Calculated properties

With r2SCAN, we obtain for Te on P's site in zinc-blende InP (F-43m) (charge +1) a displacement of Te from the lattice site of 0.00 Å.